First-principles data

AlIrSi(100) surface (space group Aea2) was studied in DFT-r2SCAN, where its surface energy equals 2.4 J/m2.

Within DFT-r2SCAN, NiMn₅ (space group Amm2) is found to have a net moment of 0.0 μB/atom.

Na3PdH5 (space group P4/mbm) was studied in DFT-HSE06, where its calculated band gap equals 3.4 eV.

MnAs2 (space group I212121) was studied in DFT-r2SCAN, where its bulk modulus equals 40 GPa.

Within rev-vdW-DF2, SiS₂ (space group R3m) is found to have an energy of formation of -0.2 eV/atom. Experimentally, SiS2 (Ibam) has a formation enthalpy of -250.6 kJ/mol (298 K).

SnCoMn₂ (space group Imm2) was studied in r2SCAN+DMFT at 600 K with a fixed double counting, where its daylight transmittance of a metal's 10 nm film by DMFT equals 26 %, its paramagnet's gap in DMFT's optics equals 0.0 eV, its weight of the conductivity under 0.5 eV by DMFT, as a share of the bands' equals 64 %, its absorption coefficient at 5000 nm by DMFT equals 21.5 per μm, its reflectance at 5000 nm by DMFT equals 79 % and its solar absorptance of a flat surface by DMFT equals 42 %.

Within DFT-r2SCAN, the (001) surface of TlBa3Cu8Te2Se6 (space group P4/mmm) is found to have a surface energy of 0.4 J/m2.

Within DFT-r2SCAN, Ga₂In₇CdON₉ (space group P1) is found to have a volume of 15 Å³/atom.

AuZnAgSiTe₄ (space group I4̄) (temperature: 300, bands: hse06, carriers: electrons, doping: 19) was studied in strained cells' stresses (r2SCAN+rVV10), where its longitudinal modulus, as AMSET was given it equals 79 GPa.

AuAg₄Cu₃Li₁₆Sb₈(110) surface (space group P4̄m2) was studied in r2SCAN+rVV10, where its surface energy equals 0.9 J/m2.

ordered CaSn₀.₅Si₀.₅O₂Br (space group P1̄) was studied in DFT-HSE06, where its calculated band gap equals 4.8 eV.

Within DFT-r2SCAN, Ir₂TiMg (space group Fm3̄m) is found to have a shear modulus of 126 GPa and a Young's modulus of 317 GPa.